First-principles data

formula  case  theory  remark  Bader partial charge of the reacting cobalt atom at the transition state [e]  Bader partial charge of the reacting oxygen atom at the transition state [e]  Bader partial charge of the reacting hydrogen atom at the transition state [e]
silanol-terminated SiO₂(101) in the α-cristobalite structure, α_OH = 4.9 OH/nm² (single silanols only)  reaction O-Co(iPr-amd)* + H2O → O-Co(OH)* + HiPr-amd (co-reactant's ligand exchange; following O-H* + Co(iPr-amd)2 → O-Co(iPr-amd)* + HiPr-amd; the grafted Co is bonded to one O and one OH of the surface; iPr-amd = N,N'-diisopropylacetamidinato), in-plane supercell area 1.63 nm²  r²SCAN+rVV10  the reference surface isn't in its lowest form; the reference surface relaxed to a lower form  1.33  -1.21  0.60